First-principles data

1. gaseous CoOBr2, name: dibromooxocobalt: G0W0@ωB97X-D3(BJ)//ωB97X-D3(BJ) (remark: not checked against measurements) vertical ionization energy from occupied level 7 (counted from the HOMO, degenerate levels as one) 11.6 eV, vertical ionization energy from occupied level 8 (counted from the HOMO, degenerate levels as one) 11.8 eV, vertical ionization energy from occupied level 9 (counted from the HOMO, degenerate levels as one) 12.3 eV, vertical ionization energy from occupied level 10 (counted from the HOMO, degenerate levels as one) 12.8 eV, vertical ionization energy from occupied level 11 (counted from the HOMO, degenerate levels as one) 12.9 eV, vertical ionization energy from occupied level 12 (counted from the HOMO, degenerate levels as one) 13.3 eV
2. gaseous AuCl2, name: gold dichloride: G0W0@ωB97X-D3(BJ)//ωB97X-D3(BJ) (remark: not checked against measurements) vertical ionization energy from occupied level 7 (counted from the HOMO, degenerate levels as one) 12.7 eV, vertical ionization energy from occupied level 8 (counted from the HOMO, degenerate levels as one) 12.9 eV, vertical ionization energy from occupied level 9 (counted from the HOMO, degenerate levels as one) 13.0 eV, vertical ionization energy from occupied level 10 (counted from the HOMO, degenerate levels as one) 13.2 eV, vertical ionization energy from occupied level 11 (counted from the HOMO, degenerate levels as one) 13.4 eV, vertical ionization energy from occupied level 12 (counted from the HOMO, degenerate levels as one) 14.5 eV